Calculated properties

compound & symmetry & method & D$_{calc}$ [g/cm^3] & E$_{hull}$ (compound itself excluded from the hull) [meV/atom] & atomization energy per atom [eV per atom] & expt. \\
\hline
PbMoO4 & I41/amd & r2SCAN+rVV10 & 6.02 & 61 & 5.36 & PbMoO4 (tetragonal 4/m, I41/a): density = 6.95 g/cm³ (single crystal) \\